DFT results

## Bi₂PtCa₃ in Pnma
r2SCAN+rVV10 results
EFG tensor eigenvalue Vzz for Pt: 45.6 ×10²¹ V/m²
electric field gradient asymmetry η at the platinum nucleus: 0.08

## GaIn₂Pt₂PdZr₃ in Amm2
r2SCAN results
EFG tensor eigenvalue Vzz for Pt: 21.9 ×10²¹ V/m²
electric field gradient asymmetry η at the platinum nucleus: 0.23

## Nb₂AuS₆ in C2/m
r2SCAN+rVV10 results
EFG tensor eigenvalue Vzz for Au: 15.1 ×10²¹ V/m²
electric field gradient asymmetry η at the gold nucleus: 0.22
magnitude of e²qQ/h at the Au site: 199 MHz
frequency of the uppermost Au NQR line: 100 MHz

## CaMg9Pt2 in I41/amd
r2SCAN results
EFG tensor eigenvalue Vzz for Pt: -6.13 ×10²¹ V/m²
electric field gradient asymmetry η at the platinum nucleus: 0.77

## Au₂PdF₈ in P2₁/c
r2SCAN results
EFG tensor eigenvalue Vzz for Au: -25.0 ×10²¹ V/m²
electric field gradient asymmetry η at the gold nucleus: 0.17
magnitude of e²qQ/h at the Au site: 330 MHz
frequency of the uppermost Au NQR line: 166 MHz

## Au in I4/mmm
r2SCAN results
EFG tensor eigenvalue Vzz for Au: -4.67 ×10²¹ V/m²
electric field gradient asymmetry η at the gold nucleus: 0.00
magnitude of e²qQ/h at the Au site: 61.7 MHz
frequency of the uppermost Au NQR line: 30.9 MHz

## SnGa₂AuBa in Imm2
r2SCAN results
EFG tensor eigenvalue Vzz for Au: 7.41 ×10²¹ V/m²
electric field gradient asymmetry η at the gold nucleus: 0.89

## Ir₂La₄Te in R-3m
r2SCAN+rVV10 results
EFG tensor eigenvalue Vzz for Ir: -4.72 ×10²¹ V/m²
electric field gradient asymmetry η at the iridium nucleus: 0.00
magnitude of e²qQ/h at the Ir site: 93.1 MHz
frequency of the uppermost Ir NQR line: 46.5 MHz

## Ga₉Pt₂Ca₃ in Immm
r2SCAN results
EFG tensor eigenvalue Vzz for Pt: 11.5 ×10²¹ V/m²
electric field gradient asymmetry η at the platinum nucleus: 0.56

## PtIrSc₂ in P4/mmm
r2SCAN results
EFG tensor eigenvalue Vzz for Ir: 7.33 ×10²¹ V/m²
electric field gradient asymmetry η at the iridium nucleus: 0.00

## AlAuCu in I4mm
r2SCAN results
EFG tensor eigenvalue Vzz for Au: -23.0 ×10²¹ V/m²
electric field gradient asymmetry η at the gold nucleus: 0.00

## MoCrCoIr in Pmmm
r2SCAN results
EFG tensor eigenvalue Vzz for Mo: 1.42 ×10²¹ V/m²
electric field gradient asymmetry η at the molybdenum nucleus: 0.53
magnitude of e²qQ/h at the Mo site: 0.753 MHz
frequency of the uppermost Mo NQR line: 0.215 MHz

## Li2HgSnSe4 in I-42m
r2SCAN+rVV10 results
EFG tensor eigenvalue Vzz for Hg: 4.72 ×10²¹ V/m²
electric field gradient asymmetry η at the mercury nucleus: 0.00

## AlAu₂Cu₆ in C2/m
r2SCAN results
EFG tensor eigenvalue Vzz for Au: 8.53 ×10²¹ V/m²
electric field gradient asymmetry η at the gold nucleus: 0.72
magnitude of e²qQ/h at the Au site: 113 MHz
frequency of the uppermost Au NQR line: 61.1 MHz

## IrCaSi in P4/nmm
r2SCAN results
EFG tensor eigenvalue Vzz for Ir: 7.12 ×10²¹ V/m²
electric field gradient asymmetry η at the iridium nucleus: 0.00

## HT-PtTiGe
r2SCAN results
EFG tensor eigenvalue Vzz for Pt: -3.38 ×10²¹ V/m²
electric field gradient asymmetry η at the platinum nucleus: 0.28

## ZnIr₃Mg₂ in P6₃/mmc
r2SCAN results
EFG tensor eigenvalue Vzz for Ir: -28.2 ×10²¹ V/m²
electric field gradient asymmetry η at the iridium nucleus: 0.15

## Pt3ZnB in R-3m
r2SCAN results
EFG tensor eigenvalue Vzz for B: -0.37 ×10²¹ V/m²
magnitude of e²qQ/h at the B site: 0.365 MHz
frequency of the uppermost B NQR line: 0.182 MHz

## AuZr₄C₂As in P-6m2
r2SCAN results
EFG tensor eigenvalue Vzz for Au: -23.0 ×10²¹ V/m²
electric field gradient asymmetry η at the gold nucleus: 0.00
magnitude of e²qQ/h at the Au site: 304 MHz
frequency of the uppermost Au NQR line: 152 MHz
EFG tensor eigenvalue Vzz for C: 0.01 ×10²¹ V/m²

## La3IrC4 in C2/m
r2SCAN results
EFG tensor eigenvalue Vzz for Ir: -59.8 ×10²¹ V/m²
electric field gradient asymmetry η at the iridium nucleus: 0.22
magnitude of e²qQ/h at the Ir site: 1179 MHz
frequency of the uppermost Ir NQR line: 594 MHz

## L10 IrTi
r2SCAN results
EFG tensor eigenvalue Vzz for Ir: 8.14 ×10²¹ V/m²
electric field gradient asymmetry η at the iridium nucleus: 0.00

## Au₂La₂Si₃ in Cmcm
r2SCAN results
EFG tensor eigenvalue Vzz for Au: 10.2 ×10²¹ V/m²
electric field gradient asymmetry η at the gold nucleus: 1
magnitude of e²qQ/h at the Au site: 135 MHz
frequency of the uppermost Au NQR line: 77.6 MHz

## Ga₅Pt₂Sc₄ in P2/m
r2SCAN results
EFG tensor eigenvalue Vzz for Pt: 36.9 ×10²¹ V/m²
electric field gradient asymmetry η at the platinum nucleus: 0.30

## LaRhIr2Al4 in R-3m
r2SCAN results
EFG tensor eigenvalue Vzz for Ir: -1.18 ×10²¹ V/m²
electric field gradient asymmetry η at the iridium nucleus: 0.00
magnitude of e²qQ/h at the Ir site: 23.4 MHz
frequency of the uppermost Ir NQR line: 11.7 MHz

## CaRhIrP2 in P3221
r2SCAN results
EFG tensor eigenvalue Vzz for Ir: 14.6 ×10²¹ V/m²
electric field gradient asymmetry η at the iridium nucleus: 0.51
magnitude of e²qQ/h at the Ir site: 288 MHz
frequency of the uppermost Ir NQR line: 150 MHz

## ScPt2Ga in I4/mmm
r2SCAN results
EFG tensor eigenvalue Vzz for Pt: -3.71 ×10²¹ V/m²
electric field gradient asymmetry η at the platinum nucleus: 0.00

## AuLa₄AsSe₂ in P2/m
r2SCAN+rVV10 results
EFG tensor eigenvalue Vzz for Au: -11.9 ×10²¹ V/m²
electric field gradient asymmetry η at the gold nucleus: 0.94
magnitude of e²qQ/h at the Au site: 157 MHz
frequency of the uppermost Au NQR line: 89.7 MHz

## AlAuAg in P-6m2
r2SCAN results
EFG tensor eigenvalue Vzz for Au: 4.24 ×10²¹ V/m²
electric field gradient asymmetry η at the gold nucleus: 0.00
magnitude of e²qQ/h at the Au site: 56.1 MHz
frequency of the uppermost Au NQR line: 28.0 MHz

## IrFeMg₂Ge₂ in Ibam
r2SCAN results
EFG tensor eigenvalue Vzz for Ir: 5.99 ×10²¹ V/m²
electric field gradient asymmetry η at the iridium nucleus: 0.25
magnitude of e²qQ/h at the Ir site: 118 MHz
frequency of the uppermost Ir NQR line: 59.7 MHz

## IrZr₂ in Pnma
r2SCAN results
EFG tensor eigenvalue Vzz for Ir: 14.7 ×10²¹ V/m²
electric field gradient asymmetry η at the iridium nucleus: 0.14
magnitude of e²qQ/h at the Ir site: 291 MHz
frequency of the uppermost Ir NQR line: 146 MHz

## IrBi₂YO₈ in Cmmm
r2SCAN results
EFG tensor eigenvalue Vzz for Ir: 6.47 ×10²¹ V/m²
electric field gradient asymmetry η at the iridium nucleus: 0.13
magnitude of e²qQ/h at the Ir site: 128 MHz
frequency of the uppermost Ir NQR line: 64.0 MHz

## AuKI₂ in R-3m
r2SCAN+rVV10 results
EFG tensor eigenvalue Vzz for Au: -38.2 ×10²¹ V/m²
electric field gradient asymmetry η at the gold nucleus: 0.00